Ba3Mg2Cu2P4 (P-3m1) / r2SCAN / atomic volume 24.1 Å3/atom
KSbSe2 (C2/c) / DSH / computed min. direct gap 2.377 eV
NbRuCo2 (P4/mmm) / HSE06 / Debye temperature derived from elastic moduli 546.1 K
Ag4Cd (Immm), on the lattice of Ag4Zn / PBEsol / lowest q = 0 optical phonon frequency ν_opt (minus sign if imaginary) 66.01 cm^-1